Simulation summary

## R-3m RbHoO2(10-14) on Ia-3 Lu2O3(110)
r2SCAN+rVV10 with HSE06 band edges results
remark: 4f levels left out
valence band offset of RbHoO2 with respect to Lu2O3: 0.34 eV
conduction band offset of RbHoO2 with respect to Lu2O3: -0.31 eV

## NbAu2(10-10)/RbCl(100) Schottky contact
r2SCAN+rVV10 with HSE06 band edges results
remark: this method failed a lab check: a barrier's change between two metals on one substrate
n-SBH: 0.60 eV
p-SBH: 5.69 eV

## BaTiF6(01-12)/AcBr3(11-20)
r2SCAN+rVV10 with HSE06 band edges results
valence band offset of BaTiF6 with respect to AcBr3: -3.16 eV
conduction band offset of BaTiF6 with respect to AcBr3: -1.45 eV

## Ir(100)/Sr2ZnN2(001) Schottky contact
r2SCAN+rVV10 with HSE06 band edges results
remark: this method failed a lab check: a barrier's change between two metals on one substrate
n-SBH: 1.29 eV
p-SBH: 0.33 eV

## amorphous Al0.5Si0.5O1.27N0.32/4H-SiC gate stack
r2SCAN results
remark: a learned potential made the glass
insulator density: 2.522 g/cc
gate dielectric optical permittivity ε_opt: 2.599

## TaSi2 on top of AlAs(001)
r2SCAN with HSE06 band edges results
remark: this method failed a lab check: a barrier's change between two contacts on one III–V crystal; this method failed a lab check: a barrier's change between two nitrides or other such compounds on Si or Ge
n-SBH: 0.84 eV
p-SBH: 1.15 eV

## Hg0.625Cd0.375Te/CdS0.125Te0.875 on CdTe(110)
HSE06 with spin–orbit coupling results
conduction band offset of CdS0.125Te0.875 with respect to Hg0.625Cd0.375Te: 0.515 eV
valence band offset of Hg0.625Cd0.375Te with respect to CdS0.125Te0.875: 0.333 eV
calculated band gap Eg of Hg0.625Cd0.375Te: 0.210 eV
calculated band gap Eg of CdS0.125Te0.875: 1.058 eV

## Fd-3m Si(100) on R3m MoS2(0001)
r2SCAN+rVV10 with HSE06 band edges results
valence band offset of Si with respect to MoS2: 0.25 eV
conduction band offset of Si with respect to MoS2: -0.04 eV